PBEsol run on LaMn2Si2 (I4/mmm), (101) surface, 11.1 Å film finished: average distance from each atom to its closest neighbor = 2.469 Å, film thickness t from the outermost nuclear positions = 10.04 Å, minimum interatomic distance = 2.293 Å
PBE run on SrCaH4 (strontium calcium hydride) (P4/mmm, #123) finished: theoretical widest DOS gap near the Fermi level EF = 0.266 eV, theoretical gap between the highest occupied and lowest unoccupied levels = 0.266 eV